ZnNi$_{2}$Zr [P6$_{3}$/mmc] by r²SCAN → states at the Fermi level per eV per atom of its element (Zr 4d) 0.79, states at the Fermi level per eV per atom of its element (Ni 3d) 0.37, states at the Fermi level per eV per atom of its element (Zn 3d) 0.015
AgNiS$_{2}$O$_{8}$ [P-1] by r²SCAN+U → calculated least direct gap 0.47 eV
Zr4AlSnC2 [P-6m2] by r²SCAN → resistivity times mean free path along worst axis 30.9 ×10⁻¹⁶ Ω m²
In$_{4}$MgCa$_{5}$ [P4/mmm] by r²SCAN → calculated band gap 0.00 eV
ordered Rb$_{0.75}$Li$_{0.25}$Pb [Cmcm] by r²SCAN → hole mass (along a) 0.11 m_e, hole mass (along c) 0.57 m_e, hole mass (along b) 12 m_e
ScY$_{3}$C$_{2}$Te$_{2}$ [P3m1] by r²SCAN → mean interband ε2 from 800 to 2500 nm 4.9
Au$_{2}$Mg$_{5}$Ba [Immm] by r²SCAN (remark: metallic, and in good metals electrons carry most of the heat) → bulk over shear modulus 2.15, longitudinal sound speed 3.58 km/s, transverse sound speed 1.92 km/s, mean sound speed 2.14 km/s, Debye temperature 219 K, minimum lattice thermal conductivity 0.49 W/(m K)
Bi$_{5}$Ca$_{3}$ [I-4m2] by r²SCAN+rVV10 → permittivity at 633 nm (ε1) -13, permittivity at 633 nm (ε2) 26
Rh$_{8}$YCa$_{3}$ [R3m] by r²SCAN (remark: metallic, and in good metals electrons carry most of the heat) → bulk over shear modulus 2.51, longitudinal sound speed 5.21 km/s, transverse sound speed 2.66 km/s, mean sound speed 2.98 km/s, Debye temperature 341 K, minimum lattice thermal conductivity 0.87 W/(m K)
PtRuFeTa [Pmmm] by r²SCAN → elastic constant (C44) 157 GPa, elastic constant (C55) 145 GPa, elastic constant (C66) 155 GPa
Zn$_{11}$PdLa [C2/m] by r²SCAN → interband ε2 (3 eV) 11, interband ε2 (5 eV) 5.9
AgGeO$_{3}$ [Pmma] by r²SCAN+rVV10 → nearest neighbours (Ge–O) 1.75 Å, nearest neighbours (Ag–O) 2.10 Å